First-principles data

α-cristobalite SiO2(101) slab terminated by 4.9 single Si–OH groups per nm² of surface, etch step (*O)3Si(OH) + H2O(g) → (*O)2Si(OH)2 + *OH (H2O breaking the Si-O back bond, with a neighbouring group of the surface as the proton's relay), simulation cell of 1.63 nm²
functional: HSE06-D3(BJ)//r2SCAN+rVV10 with a CCSD(T) cluster correction
remark: r2SCAN+rVV10 missed its lab check on barriers; a higher saddle may lie on the way; a lower path may exist
E_act (adsorbed reactants → TS): 2.61 eV
transition state energy E_TS referenced to the free reactants: 1.93 eV
E_a (reverse): 1.29 eV

the gas-phase dissociative electron attachment e⁻ + WO2(OMe) → WO2 + OCH3⁻
functional: B2GP-PLYP-D3(BJ)//ωB97X-D3(BJ)
remark: not checked against measurements
thermochemical reaction threshold ΔE(0 K): 3.48 eV